formula & space group & system & functional & remark & result \\
\hline
substitutional N at the Ni site 3.3 Å below the Ni/Si-terminated NiSi(010) surface & - & axes b < a < c, N relaxes off the site & BEEF-vdW on rescaled rev-vdW-DF2 geometries & the same calculation in rev-vdW-DF2 missed its lab check on pure metals & substitution energy of N for Ni (N referenced to gas-phase NH3 minus 3/2 H2, Ni to ferromagnetic bulk Ni) 2.72 eV; energy change on moving the impurity to this site from an equivalent site 5.0 Å below the surface -0.28 eV \\
Si & Fd-3m & Hf on Si's site at the coherent twin boundary on (111), charge 0 & r²SCAN (VASP) & - & ΔV_rel at a site remote from the fault plane 14.6 Å³ \\
reaction cyclo[C(CH2CH3)CH2CH2CHCH]* → EtCpH* + H* on Co(0001) & - & EtCpH: 1-ethylcyclopentadiene & harmonic transition-state theory on rev-vdW-DF2 & this method missed its lab check on barriers & log10 k_fwd (s⁻¹) at 200 °C 11.2; log10 k_fwd (s⁻¹) at 300 °C 11.5; log10 k_fwd (s⁻¹) at 400 °C 11.8; log10 of the reverse rate constant in s⁻¹ at 300 °C, per site at unit coverages 7.5 \\
bare monoclinic WO3(001) & - & ordered monolayer of the alcohol C18H38O (R-OH → RO* + H*, R = octadecyl, H* on a surface anion) & optB88-vdW on rev-vdW-DF2 geometries & this kind of calculation missed its lab check; at one density or more, protons moved, so the layer isn't quite the equation's product & energetically most favourable coverage on a per-molecule basis, of 1.84 and 3.69 3.69 molecules/nm² \\
Si vacancy with added 2 H near the interface of HfO2/SiO2 on Si0.75Ge0.25(001) strained to Si & - & 3.1 Å into the Si0.75Ge0.25 from interface 1, the upper (001) face of Si0.75Ge0.25 against SiO2 & HSE06 & one site in one model & net magnetic moment (spin only) in charge state 0 0.00 μB \\
gas-phase ion-pair formation e⁻ + TiCl4(OMe2) → TiCl4⁻ + Me2O⁺ + e⁻ & - & - & PBE0-D3(BJ)//ωB97X-D3(BJ) & not checked against measurements & thermochemical threshold at 0 K 7.12 eV \\
HfZrO4 & Cmmm & interstitial Ti & r2SCAN & this charge state isn't settled & Ti–O nearest-neighbour bond length for charge 0 2.13 Å \\
amorphous InGaZnO4 generated with a cooling rate of 270 K/ps & - & O atom (bonded to 2 In and 1 Ga; 3.04 Å from the defect) at interstitial H (charge -1; as a hydroxyl; nearest metals Ga at 2.3 Å, Ga at 2.8 Å, In at 3.3 Å, In at 3.3 Å and In at 3.6 Å) & HSE06 on r²SCAN geometries & such values missed their lab check; a learned potential made the glass; metals trap two of the electrons, and in HSE06 such forms are almost never as stable as charge +1 & electric quadrupole coupling constant C_Q of the O-17 nucleus 4.89 MHz \\
gas-phase ion-pair formation e⁻ + FeCpMe(CO) → FeCp(CO)⁺ + CH3⁻ + e⁻ & - & - & ωB97M-V//ωB97X-D3(BJ) & not checked against measurements; a ground state's spin is unsure & thermochemical threshold at 0 K 8.77 eV \\
one N atom replacing one O atom in amorphous In-Ga oxide (In:Ga atomic ratio 1:2) & - & mean over sites & DD-PBE0 & a learned potential made the glass; not checked against measurements, and a related check on crystals missed & trap depth Ec − Et (+/-) 1.49 eV; trap level Et − Ev (+/-) 2.45 eV \\
amorphous In-Ga-Zn oxide (In:Ga:Zn = 3:1:2) & - & Ga atom (bonded to 5 O; 2.44 Å from the defect) at interstitial H (charge -1; as a hydroxyl; nearest metals Ga at 2.4 Å, In at 2.6 Å, Zn at 2.7 Å, In at 2.7 Å and In at 2.9 Å) & LAK on r²SCAN geometries & such values missed their lab check; a learned potential made the glass; metals trap two of the electrons, and in HSE06 such forms are almost never as stable as charge +1; includes a lasting rearrangement of the glass & C_Q(⁷¹Ga) -32.1 MHz \\
the aqueous oxidation of the Si-Si bond of Si(SiH3)(NH2)(OH)-SiH3 (a cluster model of silicon with nitrogen) by peracetic acid & - & 3 further explicit waters, etchant at 1 mol/L, multistep oxidation & B3LYP-D4/C-PCM & this method missed its lab check & rise in G at 25 °C evaluated between the same two points as the ωB97M-V barrier 41.3 kJ/mol \\
wurtzite AlN with 2.08% Be on the cation sublattice and 2.08% O on the anion sublattice & - & stress-free, one quasi-random Al47BeN47O cell, single domain & r²SCAN+rVV10 & this method missed its lab check & piezoelectric charge coefficient (d33) 5.1 pm/V; piezoelectric charge coefficient (d31) -2.1 pm/V; piezoelectric charge coefficient (d15) -2.5 pm/V; thin-film piezoelectric coefficient d33,f along c, substrate-clamped 3.98 pm/V \\
amorphous SiO2 with 4.1 OH per nm² & - & O atom (in C4H8O; bonded to C, and to Si of the surface; accepting an H bond from O) of reacted butanal (inserted into a surface Si-O bond), coverage 0.69 per nm² & r²SCAN on r²SCAN+rVV10 geometries & one small patch, and a learned potential made the glass; the surface is metastable, as it has a lower form; other products may be lower & ground-state Bader charge of O -1.39 e; Bader atomic charge q(O) in the core-hole final state, hole charge counted -0.79 e; change in adsorbate Bader electron population from the ground state to the core-hole state (overestimates electron transfer) 0.27 \\
an isolated pair of neutral Mn and La atoms & - & lowest electronic state found & scalar-relativistic r²SCAN & - & E(next) − E(lowest) for the electron configurations found at R = 1.5 Å 0.33 eV; E(next) − E(lowest) for the electron configurations found at R = 1.6 Å 0.17 eV; E(next) − E(lowest) for the electron configurations found at R = 2 Å 0.14 eV \\
EI fragmentation AlCl(PH3) + e⁻ → [PH3]⁺ + AlCl + 2e⁻ (gas phase) & - & - & PBE0-D3(BJ)//ωB97X-D3(BJ) & not checked against measurements & thermochemical threshold at 0 K 9.89 eV \\
reaction WCp2* + O* → W(cyclo[CCHCHCHCH])(Cp)* + OH* on W(110) & - & - & rev-vdW-DF2 & this method missed its lab check & transition-state energy relative to the separately adsorbed reactants 1.66 eV \\
a-Al2O3 functionalized with OH at 7.2 groups/nm² & - & Cl atom (in Cl2P; bonded to P; one of 2 alike) of reacted PCl3 (split into Cl2P (on O) and HCl (with H from the slab, with no bond to the surface)), coverage 0.90 per nm² & HSE06 ΔSCF on r²SCAN+rVV10 geometries & its lab check passed, but had no case like this; one small patch, and a learned potential made the glass; the surface is metastable, as it has a lower form; other products may be lower & Cl 2p3/2 binding energy (referenced to the vacuum level of the adsorbate-free surface, calibrated to one measured line) 204.38 eV \\
Nd/Ta co-substituted anatase TiO2 with 1 Nd and 1 Ta on the Ti sublattice per 8 f.u. & - & lowest arrangement found, stress-free, space group P1 & r²SCAN+rVV10 & not checked against measurements & largest O displacement magnitude u_max from ideal positions 0.73 Å \\
Si3Ge (P-4m2) at a substitutional Ga doping level of 1.5×10²¹/cm³ (4.17% of Si positions) & - & ordered alloy, periodic array of neutral dopants, site beside 2 Si and 2 Ge, at the undoped r2SCAN lattice, site symmetry mm2, no spin-orbit coupling & r2SCAN & the same calculation in HSE06 missed its lab check; another form is close in energy, and other methods may prefer it & theoretical dopant-induced band-gap change ΔEg between host-derived band edges -0.092 eV \\
second transition state in the aqueous cleavage of the B-O bond of [B(OH)3-OSiH3]⁻ (a cluster model of borosilicate glass) by HF with H3O⁺ & - & 3 further explicit waters, etchant at 1 mol/L, its parts already together, dissociative path; at this point: B-F forms and H transfer & B3LYP-D4/C-PCM & - & r(B–O_leaving) 3.524 Å; imaginary frequency magnitude 324 cm-1; incipient B–F bond length 1.934 Å; bond angle between the attacking and departing groups 63 ° \\
zinc-blende Si0.5Ge0.5 & - & point defect N_Si, an ordered alloy, net spin 1 μB at charge 0 and 0 μB at charge -1, in a metastable form at charge -1 & r2SCAN & the same atoms are lower as another defect; such values missed their lab check & structural relaxation energy of the q = 0 state from the atomic positions of the q = -1 state 0.03 eV; S (q = 0, from the q = -1 geometry) 1.2; effective phonon energy ħΩ in charge state 0, along the 0/-1 configuration coordinate 27 meV; structural relaxation energy of the q = -1 state from the atomic positions of the q = 0 state 0.03 eV; S (q = -1, from the q = 0 geometry) 1.2; effective phonon energy ħΩ in charge state -1, along the 0/-1 configuration coordinate 27 meV \\
amorphous HfO2 with 6.7 OH per 100 Å² of surface & - & bis(ethylcyclopentadienyl)ruthenium adsorbed on a full inhibitor layer of butylphosphonic acid (bound by BuPO3H2 + OH* → PC4H10O3* + H2O; 3.3 per nm²), less one molecule per cell,, 1.19 nm² cell & transition-state theory on optB88-vdW//r²SCAN+rVV10 & not checked against measurements; one patch of a glass that a learned potential made; with estimated vibrations & Arrhenius activation energy for molecular desorption (250 °C) 1.54 eV; 150 °C rate constant for desorption as the intact molecule, as log10(k/s⁻¹) -0.1; 250 °C rate constant for desorption as the intact molecule, as log10(k/s⁻¹) 3.4; 350 °C rate constant for desorption as the intact molecule, as log10(k/s⁻¹) 5.8 \\
gas-phase ion-pair formation e⁻ + GeMe3(OCH2CF3) → GeMe3⁺ + OCH2CF3⁻ + e⁻ & - & - & PBE0-D3(BJ)//ωB97X-D3(BJ) & not checked against measurements & thermochemical threshold at 0 K 7.90 eV \\